{"compound": "Y3PtAl3Ge2", "space_group": "P-62m", "system": "(10-10) slab, 12.0 Å thin film", "method": "DFT-HSE06", "E_vac − EF [eV]": 3.0}
{"compound": "Ag4In5", "space_group": "C2/m", "method": "PET-OMat-S (machine-learned potential)", "frequency of the lowest Γ-point optical mode (negative values denote imaginary frequencies) [1/cm]": 17.65}